rev-vdW-DF2 run on PbSn2S2Se (P21), neutral Pb-on-Se antisite, 24-atom cell finished: calculated E_LUMO − E_HOMO = 0.000 eV
HSE06+D3(BJ) run on ordered SnS1.2Se0.8 (Cm), P at the Se position (PSe) (site 3 of 4), substituted fraction x = 1/8 finished: calculated E_LUMO − E_HOMO = 0.000 eV
DFT-PBEsol run on AgNCO (R-3), Co at the Ag position (CoAg), doped with 16.7% cobalt finished: calculated E_LUMO − E_HOMO = 0.462 eV
DFT-r2SCAN run on beta-potassium silyl, Ga at the Si position (GaSi), substituted fraction x = 1/8 finished: calculated E_LUMO − E_HOMO = 0.889 eV
DFT-PBEsol run on Cs2TeO2F4 (C2/m), neutral F vacancy (VF), 36-atom host supercell finished: calculated E_LUMO − E_HOMO = 0.836 eV
DFT-HSE06 run on Sn5Ge8C (Cm), neutral Ge vacancy (VGe) (site 3 of 8), 42-atom host supercell finished: calculated E_LUMO − E_HOMO = 0.000 eV
DFT-r2SCAN run on InGa4NAs4 (Cm), neutral As antisite on the Ga site (AsGa) (site 4 of 4), 30-atom host supercell finished: calculated E_LUMO − E_HOMO = 0.000 eV
DFT (LDA) run on SnGeSe2 (P3m1), Bi substituting for Ge (site 2 of 3), 1 in 9 finished: calculated E_LUMO − E_HOMO = 0.000 eV
DFT-r2SCAN run on ZrTiSi2Se2 (P4mm), neutral Se interstitial, 48-atom cell finished: calculated E_LUMO − E_HOMO = 0.000 eV
B3PW91 run on ordered Sn0.125Ge0.75Si0.125 (Amm2) finished: calculated E_LUMO − E_HOMO = 0.118 eV
GAM run on La7Rh3 (P63mc) finished: calculated E_LUMO − E_HOMO = 0.000 eV
OFR2 run on ordered Sn0.2Ge0.8S0.8Se0.2 (Cm), neutral Ge vacancy (VGe) (site 1 of 4), 30-atom host supercell finished: calculated E_LUMO − E_HOMO = 0.000 eV